Within RPBE//r2SCAN+rVV10, the etch step (*Si)SiBr3 + HBr(g) → *SiH + SiBr4(g) (HBr breaking the last Si-Si back bond; once the site has reacted with 2 HBr) on (2×1)-reconstructed Si(100) surface with each dimer atom capped by a single H (supercell cross-section 1.18 nm²) (remark: r2SCAN+rVV10 missed its lab check on barriers; a lower path may exist; may include the relief of strain in an etched pit) is found to have a reverse barrier (from the adsorbed products) of 3.67 eV.

a rearranged form of amorphous Al2O3 with OH, after adsorbing 3.6 HCl per nm² (1.11 nm² cell) was studied in rev-vdW-DF2//r2SCAN+rVV10 (remark: a rebuilt layer, which a real surface needn't reach; one patch of a glass that a learned potential made), where its shift of the vacuum level from the unmodified surface (against the potential deep in the slab) equals 1.83 eV.